Crystal & System & Method & Result \\
\hline
gaseous MoHCpBr(CO)(NO) & - & ωB97X-D3(BJ) & dipole moment 5.20 D \\
gaseous NiCl2(tmeda) & name: dichloro(tetramethylethylenediamine)nickel & ωB97M-V without VV10//ωB97X-D3(BJ) & dipole moment 7.79 D \\
gaseous Ge(OCH3)4 & - & ωB97X-D3(BJ) & dipole moment 0.01 D \\
gaseous Fe(C5H6ClO2)3 (C5H6ClO2 has SMILES CC(=O)C(Cl)=C(C)[O-]) & derived from the crystal (space group C2/c, 2 formula units per primitive cell) & rev-vdW-DF2 & dipole moment 0.56 D; mean Fe-O bond length 2.013 Å \\
gaseous MoH(EtCp)2(SiH3) & - & ωB97X-D3(BJ) & dipole moment 3.56 D \\
gaseous Mo(HCOO)Br3 & - & ωB97X-D3(BJ) & dipole moment 2.96 D \\